zinc-blende BeSe [F-43m], cobalt replacing beryllium, 1 in 16 by evGW0@r2SCAN -> computed largest eigenvalue gap in the neighborhood of the Fermi level 3.422 eV, computed electronic gap between occupied and empty levels 3.422 eV; vs observed: undoped BeSe (F-43m): band gap = 4.0 eV
Fr<sub>2</sub>AsOF<sub>5</sub> [I4mm] by r2SCANh -> computed largest eigenvalue gap in the neighborhood of the Fermi level 4.914 eV, computed electronic gap between occupied and empty levels 4.914 eV
CuAsTe<sub>3</sub> [P2<sub>1</sub>] by HSE06 (remark: doubtful) -> computed largest eigenvalue gap in the neighborhood of the Fermi level 0.523 eV, computed electronic gap between occupied and empty levels 0.523 eV
MgCdZn2O4 [I-4], P substituting for O, 1 in 16 by HSE06 (remark: doubtful) -> computed largest eigenvalue gap in the neighborhood of the Fermi level 0.246 eV, total spin moment per cell 1 Bohr magnetons, largest single-site spin moment (m<sub>max</sub>) 0.386 Bohr magnetons